Q: What does MS2 give for O₃SbTl (R3̄, #148) (lattice parameters set to BiSbO₃ values)?
A: The computed E_g^dir is 0.770 eV.

Q: What does LAK give for CdMgSSe (Pmm2)?
A: The computed E_g^dir is 2.359 eV.

Task: estimate the PBE0@PBE result for Bi2InGaO6 (P-6m2).
Answer: computed E_g^dir 3.828 eV

Task: estimate the GGA-PBEsol result for Ba₃O₉SnTi₂ (P4/mmm, #123) (under 8 GPa pressure).
Answer: computed E_g^dir 1.936 eV